aqueous-phase Si(OH)3-Ge(SiH3)3, before any attack on the bond shown by the dash
functional: B3LYP-D4/C-PCM
distance between the central Si and the leaving Ge: 2.378 Å

the first transition state in the aqueous cleavage of the Si-Ge bond of Si(OH)3-Ge(SiH3)3 (a cluster model of SiGe) by F⁻, 3 further explicit waters, etchant at 1 mol/L, associative path; at this point: Si-F forms
functional: B3LYP-D4/C-PCM
distance between the central Si and the leaving Ge: 2.384 Å
imag. freq. (abs. value): 151 cm-1
silicon–fluorine separation along the forming bond: 2.244 Å
forming bond–leaving group bond angle: 81 °

the second intermediate in the aqueous cleavage of the Si-Ge bond of SiH2(OH)-GeH3 (a cluster model of SiGe) by NH2O⁻, 3 further explicit waters, etchant at 1 mol/L, associative path; at this point: with the bond broken and a new group on the center
functional: B3LYP-D4/C-PCM
distance between the central Si and the leaving Ge: 4.414 Å

first transition state in the aqueous oxidation of the Si-Ge bond of Si(OH)3-GeH3 (a cluster model of SiGe) by peracetic acid with HF, 3 further explicit waters, etchant at 1 mol/L, its parts already together, multistep oxidation; at this point: Si-O forms and H transfer
functional: B3LYP-D4/C-PCM
distance between the central Si and the leaving Ge: 2.386 Å
imag. freq. (abs. value): 148 cm-1
silicon–oxygen separation along the forming bond: 2.220 Å
forming bond–leaving group bond angle: 85 °

TS3 for H2O-mediated Si-Ge bond rupture in SiF3-Ge(GeH3)3, a cluster representing SiGe, in aqueous solution, 3 further explicit waters, in pure water, associative path; at this point: H transfer
functional: B3LYP-D4/C-PCM
distance between the central Si and the leaving Ge: 4.568 Å
imag. freq. (abs. value): 820 cm-1

the third intermediate in the aqueous cleavage of the Si-Ge bond of SiH2(GeH3)-GeH3 (a cluster model of SiGe) by F⁻, 6 further explicit waters, etchant at 1 mol/L, associative path; at this point: with the bond broken and a new group on the center
functional: B3LYP-D4/C-PCM
distance between the central Si and the leaving Ge: 6.016 Å

second intermediate of the Si(GeH3)2(OH)–GeH3 cluster (modelling SiGe) during aqueous cleavage of its Si–Ge bond by HF2⁻ with NH4⁺, 3 further explicit waters, etchant at 1 mol/L, its parts already together, associative path; at this point: with the bond broken and a new group on the center
functional: B3LYP-D4/C-PCM
distance between the central Si and the leaving Ge: 4.405 Å
d(Si–F) of the new bond: 1.644 Å
bond angle between the newly attached and departing groups: 94 °

the fourth transition state in the aqueous cleavage of the Si-Ge bond of Si(OH)3-GeH3 (a cluster model of SiGe) by water (helped by NH3), 3 further explicit waters, etchant at 1 mol/L, associative path; at this point: H transfer
functional: B3LYP-D4/C-PCM
distance between the central Si and the leaving Ge: 4.138 Å
imag. freq. (abs. value): 1218 cm-1

the third transition state in the aqueous cleavage of the Si-Ge bond of SiF3-Ge(SiH3)3 (a cluster model of SiGe) by HF, 3 further explicit waters, etchant at 1 mol/L, associative path; at this point: Si-O forms and H transfer
functional: B3LYP-D4/C-PCM
distance between the central Si and the leaving Ge: 4.209 Å
imag. freq. (abs. value): 774 cm-1
silicon–oxygen separation along the forming bond: 2.039 Å
forming bond–leaving group bond angle: 89 °